Computed values

| Crystal | Symmetry | Case | Theory | Remark | Result |
|---|---|---|---|---|---|
| ScHfCo2 | P4/mmm, #123 | (110) face, 4.4 Å film | HISS | doubtful | WF 3.93 eV |
| VTiTaC3 | P3m1, #156 | neutral O at an interstitial site (O_{i}), 24-atom cell | r²SCAN+rVV10 | - | DOS near E_F (about ±0.4 eV) 0.297 states/eV per atom |
| CrRh6Sn | P4/mmm | neutral C interstitial, 32-atom cell | DFT (r2SCAN) | doubtful | total magnetic moment per cell 5.414 μB |
| Mg3Ge2 | P43212 | - | DFT (PBEsol) | - | a 5.322 Å; cell length c 13.84 Å |